Crystal & Space group & System & Theory & Remark & Result \\
\hline
monoclinic HfO$_2$ & - & N$_{\mathrm{i}}$–Ti$_{\mathrm{Hf}}$ complex, spin magnetic moments of 0 and 1 μB in charge states +1 and 0, respectively, metastable in charge state 0 & DD-r2SCAN & one charge is never the lowest (negative U); such values missed their lab check & photoluminescence linewidth at 0 K for recombination of a conduction-band electron with the defect in charge state +1 0.56 eV \\
indium zinc oxide (amorphous, 2 In per 1 Zn) & - & In atom (bonded to 5 O; 3.97 Å from the defect) at two interstitial H from a split H2 (charge 0; as one H on metal and a hydroxyl; the metals nearest to either H are Zn at 1.8 Å, In at 2.0 Å, Zn at 2.5 Å, In at 2.6 Å and In at 2.6 Å) & HSE06 on r2SCAN geometries & such values missed their lab check, which had only other elements; a learned potential made the glass & nuclear quadrupole interaction constant C_Q(¹¹⁵In) -100 MHz \\
amorphous ZrO2 on amorphous Al2O3 & - & O atom (bonded to 4 Zr at 2.15 to 2.68 Å; 5.1 Å from the defect's centre; 5.1 Å into the amorphous ZrO2 from the other interface) at an O vacancy (charge 0; 5.6 Å into the amorphous ZrO2 from the interface) in a stack & PBEsol ΔSCF on HSE06 geometries & atoms' shifts narrowly missed their lab check; one small model of the interface & O 1s chemical shift from the average binding energy in the bulk-like region of the amorphous ZrO$_2$ in the absence of the defect -0.17 eV; O 1s ΔBE (initial-state part, ref. mean BE inside a-ZrO$_2$ without the defect) 0.05 eV; core-hole relaxation contribution to the O 1s chemical shift vs. the defect-free a-ZrO$_2$ interior average -0.22 eV \\
alpha-quartz SiO$_2$ & No. 154 & O$_{\mathrm{i}}$–P$_{\mathrm{Si}}$ complex, spin magnetic moments of 0 and 1 μB in charge states +1 and 0, respectively, metastable in charge state 0 & HSE06 & - & ΔQ (+1/0) 5.83 amu^½ Å; largest atomic displacement between the +1 and 0 charge states 0.74 angstrom \\
wet-etch hydrolysis of the Si-O bond of Si(CH$_2$OH)(OH)$_2$-OSiH$_3$ by water with H$_3$PO$_4$ as helper (cluster stand-in for a low-k film or silane monolayer) & - & associative pathway, 3 additional explicit waters, etchant concentration 1 mol/L & PBE0-D3(BJ)/SMD//B3LYP-D4 & this method missed its lab check & Gibbs energy change ΔG for forming the prereaction complex from the separated reactants at 25 °C -2.6 kJ/mol; Gibbs energy of the addition intermediate at 25 °C measured from the isolated reactants 62.5 kJ/mol; G(TS2) − G(separated reactants) for Si–O bond breaking with H transfer at 25 °C 66.0 kJ/mol; product-complex free energy at 25 °C, referenced to the free reactants 13.1 kJ/mol \\
the reactant complex of the gas-phase protolysis Ir(cod)Cp + HI → Ir(cod)I + CpH & - & singlet; cod: 1,5-cyclooctadiene & ωB97X-D3(BJ) & - & r(Ir–C) of the scissile bond 2.20 angstrom; Mayer bond order (MBO) of the Ir–C bond cleaved during the reaction 1.99; r(H–I) of the scissile bond 1.64 angstrom; Mayer bond order (MBO) of the H–I bond cleaved during the reaction 0.87; Ir–I distance (bond formed in the reaction) 4.14 angstrom; Ir-I Mayer bond order (bond formed by the reaction) 0.04 \\
zirconium segregated at the Cu(111)∥C-terminated 3C-SiC($\bar{1}$$\bar{1}$$\bar{1}$) coincidence interface & - & solute coverage 1 atom per 0.72 nm², 13:9 coincidence cell, 13.9° rotation, SiC strained -1.4% and -1.4% & PBEsol & not checked against measurements; an idealized interface, with no sites tried inside the SiC & impurity segregation energy from substitutional solution in bulk copper, energetically most favourable site (negative if bound) -2.04 eV \\
oxidation of the Si-Si bond in the silicon cluster model SiH$_2$F-SiH$_3$ by aqueous H$_2$O$_2$/NH$_3$ & - & multi-step oxidation pathway, 3 extra explicit waters, 1 mol L⁻¹ pre-associated etchant & DLPNO-CCSD(T)/CBS//B3LYP-D4 plus ωB97M-V/SMD solvation & this method missed its lab check & Δ‡G at 25 °C (greatest increase from the reactants or any preceding local minimum) 44.2 kJ/mol; log10 of the pseudo-first-order Eyring rate constant per bond in s⁻¹ at 25 °C and 1 mol/L preassociated etchant 5.0 \\
reaction Si2H6* → 2 SiH3* on Ni-terminated δ-Ni2Si(100) (axes b < a < c) precovered with 13.4 Si per nm² & - & 1.05 nm² of surface per periodic cell & RPBE//rev-vdW-DF2 & not checked against measurements; the surface itself rearranges & ΔE of reaction with adsorbates at infinite separation -1.51 eV \\
1T-HfS$_2$-monolayer-supported Sb6 cluster & - & unreacted with the surface & PBEsol & the same calculation in r2SCAN+rVV10 missed its lab check; the flat form isn't level & flat-lying to heaped or upright conversion energy -1.44 eV \\
tetragonal Mo$_2$N & No. 141 & Fe$_{\mathrm{N}}$ & RPBE on r2SCAN geometries & not checked against measurements; the host's order may not be its lowest; the perfect host can distort, which makes this less sure & dissolution energy of Fe with bulk Fe and N$_2$ as reference states 3.68 eV \\
diamond cubic Si & Fd-3m & Sn on Si's site next to Zn on Si's site, net spin 0 μB at charge 0 and 1 μB at charge -1 & HISS & such values missed their lab check & reorganization energy in charge state 0, from the optimized geometry of charge state -1 0.13 eV; electron–phonon coupling strength (Huang–Rhys factor) in charge state 0, from the geometry of charge state -1 6.1; effective phonon frequency ħΩ for charge state 0 in the 0/-1 configuration coordinate diagram 21 meV; reorganization energy in charge state -1, from the optimized geometry of charge state 0 0.14 eV; electron–phonon coupling strength (Huang–Rhys factor) in charge state -1, from the geometry of charge state 0 6.1; effective phonon frequency ħΩ for charge state -1 in the 0/-1 configuration coordinate diagram 23 meV \\
interstitial O near the interface of amorphous Al2O3 on amorphous InGa3Zn2O8 & - & 3.6 Å into the amorphous Al2O3 from interface 1, bonded to 1 Al + 1 O at charge +1, bonded to 4 Al at charge -2 & HSE06 & one site in one model & total spin magnetization in charge state -2 0.00 μB; closest-neighbor bond length of the O atom, to Al, charge state -2 1.773 angstrom; net atomic charge on the O atom from IAO population analysis, charge state -2 -0.87 e \\
O(2×1)/Mo(110) with threefold-hollow adsorption at θ_O = 0.5 & - & Si atom (in SiH3; bonded to 3 H, and to O of the surface) of the adsorbed product of the step SiH3(NiPr2) → SiH3* + NiPr2*, adsorbate coverage of 0.89 per nm² & r2SCAN ΔSCF on r2SCAN+rVV10 geometries & its lab check passed, but had no case like this; the product may have lower forms & Si 2p3/2 core-level binding energy relative to E$_F$ (calibrated against one experimental peak) 101.41 eV \\
amorphous In-Ga-Zn oxide (In:Ga:Zn = 1:1:4) & - & O atom (bonded to 2 In, 1 Ga and 1 Zn; 3.10 Å from the defect) at an O vacancy (charge +2; the missing O was bonded to 2 In and 2 Zn; nearest metals Zn at 2.2 Å, Zn at 2.2 Å, Ga at 2.7 Å, In at 2.8 Å and In at 2.9 Å) & r²SCAN & not checked against measurements; a learned potential made the glass; without the cell's charged background, about 0.2 eV higher per unit of positive charge; with the core hole its sign may differ & initial-state contribution to the O 1s binding energy shift from the average over O atoms in the defect-free film 0.24 eV; O 1s binding energy shift in the initial-state approximation, relative to the same atom without the defect 0.23 eV \\
CH$_3$N(CH)CH$_2$* → CH$_3$NCH$_2$* + CH* on Al-terminated NiAl(100) & - & - & optB88-vdW//rev-vdW-DF2 & the same calculation in rev-vdW-DF2 missed its lab check & forward barrier E$_a$,fwd, referenced to the adsorbed reactant 1.06 eV \\
cubic HfN & No. 225 & chlorine trapped by the hafnium vacancy, Cl with 6 N and 4 Hf neighbors & PBEsol on rescaled r2SCAN geometries & not checked against measurements; the small cell strains the interstitial, raising its energy & binding energy of interstitial chlorine to the vacancy excluding ZPE (positive for attraction) 4.06 eV; E$_b$(Cl–vacancy) for interstitial Cl (positive = bound, incl. r²SCAN ZPE) 4.07 eV \\
gallium zinc oxide (amorphous, 1 Ga per 1 Zn) & - & O atom (bonded to 1 Ga and 3 Zn; 4.00 Å from the defect) at an O vacancy (charge +2; the missing O was bonded to 2 Ga and 2 Zn; nearest metals Ga at 2.2 Å, Zn at 2.4 Å, Zn at 2.5 Å, Ga at 2.6 Å and Ga at 3.2 Å) & HSE06 on r2SCAN geometries & such values missed their lab check; a learned potential made the glass & ¹⁷O C_Q 2.75 MHz \\
nitrogen on the oxygen site with added hydrogen near the interface of a-Al$_2$O$_3$ on a-InGaZnO$_4$ & - & at a depth of 2.7 Å in amorphous InGaZnO$_4$ from interface 2 & HSE06 & one site in one model; a metastable level; the passivant doesn't stay bonded at the defect; includes a wider rearrangement of the stack; an unsure charge correction; its depth differs with its charge; this method missed its lab check & +4/+3 trap level above the valence band edge of amorphous InGaZnO$_4$ 1.53 eV \\
TiSi2 & Fddd & free-standing 0.87 nm thick (111) film, with a the shortest axis and c the longest, 14 atomic layers, both faces Si-terminated and cut 0.28 Å above the next Si layer, with 4.4 O atoms/nm² adsorbed in an ordered layer on the top face, 300 K, current along [1-10] & RPBE on rescaled r2SCAN geometries & not checked against measurements; partly reconstructed from the ideal cut & ballistic-limit G/W 4.33 G₀/nm; area-normalized ballistic conductance 0.383 ×10¹⁵ S/m²; ballistic conductance per unit area relative to bulk 0.624; σ/σ$_{bulk}$ (same constant τ) 0.302 \\
amorphous In-Ga-Zn oxide (In:Ga:Zn = 3:2:1) & - & O atom (neighbours Zn at 2.08 Å (which has 4 O), In at 2.15 Å (6 O), In at 2.18 Å (6 O), In at 2.23 Å (6 O); 2.7 Å from the defect) at an O vacancy (charge +2; the missing O was bonded to 1 Ga and 3 Zn; nearest metals Zn at 2.4 Å, Zn at 2.5 Å, Zn at 2.6 Å, Ga at 2.7 Å and In at 3.1 Å) & HSE06 on r2SCAN geometries & such values missed their lab check; a learned potential made the glass & ¹⁷O C_Q -2.36 MHz; asymmetry parameter of the nuclear quadrupole interaction 0.21 \\
V_Si near the interface in SiO$_2$/4H-SiC model 3, with SiO$_2$ on both polar faces & - & site bonded to 3 C + 1 O, 0.6 Å into 4H-SiC from interface 1 on its Si face (0001) against SiO$_2$ & TASK & one site in one model; shallow levels aren't counted; the defect moves or rebonds away from this site; includes a wider rearrangement of the stack; its rebonding leaves an atom further out short of a bond; a broken-symmetry spin state & stable charge state at the VBM of 4H-SiC 2 e; stable charge state at the CBM of 4H-SiC -3 e \\
Si-O bond scission in SiF$_3$-OGa(OH)$_2$(H$_2$O) (Ga silicate cluster model) by aqueous F⁻ & - & associative pathway, 3 additional explicit waters, etchant concentration 1 mol/L & r2SCAN-D4/SMD//B3LYP-D4 & this method missed its lab check; includes the metal's uptake of water; the metal may hold too few waters; forms with a further bridge, which can be much lower, were left out & Gibbs energy ΔG at 25 °C of the third intermediate (an adduct) referenced to infinitely separated reactants -44.3 kJ/mol; G$_{rel}$ of the 4th TS (H transfer, 25 °C, zero at separated reactants) -37.5 kJ/mol; free energy of the adduct INT4 relative to the isolated reactants at 25 °C -36.7 kJ/mol; Gibbs free energy of the fifth transition state (Si–O bond cleavage) relative to the separated reactants at 25 °C -14.8 kJ/mol; product-complex free energy at 25 °C, referenced to the free reactants -29.6 kJ/mol \\
cubic Ta & No. 229 & solute Zn atoms & optB86b-vdW on r2SCAN geometries & the same calculation in r2SCAN missed its lab check & equilibrium activation energy for diffusion by the interstitial mechanism, relative to its most stable site 3.78 eV \\
amorphous InGaZnO$_4$ with 6.9 OH groups/nm² & - & N atom (in C8H19N2Ta; bonded to C and Ta) of the adsorbed product of the step O-H* + O-Ta(NtBu)(NEt2)2* → (O)2Ta(NtBu)(NEt2)* + HNEt2 (earlier: Ta(NtBu)(NEt2)3 binds at O-H and loses NEt2 as HNEt2), adsorbate coverage of 0.86 per nm² & r2SCAN ΔSCF on r2SCAN+rVV10 geometries & its lab check passed, but had no case like this; one small patch, and a learned potential made the glass; the surface is metastable, as it has a lower form; the product may have lower forms & N 1s binding energy (referenced to the vacuum level of the adsorbate-free surface, calibrated to one measured line) 400.79 eV \\
gaseous WOCl4(thf) & - & name: tetrachlorooxo(tetrahydrofuran)tungsten & ωB97X-D3(BJ) & - & Hirshfeld charge q(W) 0.64 e; Hirshfeld (stockholder) charge of the terminal O directly attached to the central W -0.23 e; partial charge per Cl atom (Hirshfeld) -0.15 e; net Hirshfeld charge of the tetrahydrofuran ligand 0.18 e \\
amorphous Ga-Zn oxide (Ga:Zn = 2:1) & - & Ga atom (bonded to 4 O; 3.12 Å from the defect) at an O vacancy with one H 2.3 Å away (charge -1; as H on metal; the missing O was bonded to 2 Ga and 1 Zn; the metals nearest to the vacant site are Zn at 1.2 Å, Ga at 1.7 Å, Ga at 2.5 Å, Ga at 3.0 Å and Ga at 3.1 Å) & HSE06 on r2SCAN geometries & such values missed their lab check; a learned potential made the glass; metals trap two of the electrons & ⁷¹Ga quadrupolar coupling constant C_Q 17.0 MHz \\
amorphous Si3N4 with 4.3 F and 4.3 NH per nm² & - & etch step (*N)2SiF2 + Cl(g) → (*N)SiClF2 + *N• (Cl• breaking the Si-N back bond, from the Si side; once the site has reacted with 1 HF), initial Si site coordination: 2 F at 1.58/1.58 Å + 2 N at 1.73/1.74 Å, A$_{cell}$ = 1.16 nm² & RPBE//r2SCAN+rVV10 & not checked against measurements; one patch of a glass that a learned potential made; one site of one small amorphous model; the surface is metastable, as it has a lower form; without the halogen atom's spin-orbit coupling & pre-reaction adsorption energy, negative for a bound state -0.52 eV; energy change of reaction from isolated reactants to product, best site found -0.65 eV \\
SnF$_4$ (001) surface & - & reaction Sn(CF3COO)4* → Sn vacancy + Sn(CF3COO)4(g) at a top Sn atom (originally bonded to 6 F), simulation cell with a 1.65 nm² cross-section parallel to the surface & HSE06-D3(BJ)//r2SCAN+rVV10 & not checked against measurements; a state may be metastable & desorption energy (E$_{des}$) of the etch product 2.78 eV \\
Ge-doped AlAs (F-43m, 6.25% of As sites substituted, 1.4×10²¹ cm⁻³) & - & regularly spaced neutral dopants, constrained to the pristine r2SCAN cell, no SO coupling & r²SCAN & not checked against measurements & number of free holes contributed by each dopant atom 1 \\
zinc-blende AlAs & F-43m & O on As's site next to a vacancy of Al, charge -2, C3v symmetry & RPBE at r2SCAN's lattice & - & O–Al separation averaged over 3 neighbours of the defect's oxygen atom (64-site supercell, single-k-point sampling) 1.937 angstrom \\
gaseous GaMe3(thf) & - & name: trimethyl(tetrahydrofuran)gallium & G0W0@ωB97X-D3(BJ)//ωB97X-D3(BJ) & not checked against measurements & binding energy of occupied level 2 counted down from the HOMO, degenerate levels counted once 10.9 eV; binding energy of occupied level 3 counted down from the HOMO, degenerate levels counted once 12.0 eV; binding energy of occupied level 4 counted down from the HOMO, degenerate levels counted once 12.8 eV; binding energy of occupied level 5 counted down from the HOMO, degenerate levels counted once 13.0 eV; binding energy of occupied level 6 counted down from the HOMO, degenerate levels counted once 13.3 eV; binding energy of occupied level 7 counted down from the HOMO, degenerate levels counted once 13.9 eV \\